Within PBEsol, Y$_4$In$_2$O$_9$ (Cm) (remark: doubtful: the cell and its end members may not have kept one structure) is found to have an energy of mixing from Y2O3 and In2O3 in the C2/m structure of 31.88 meV/atom.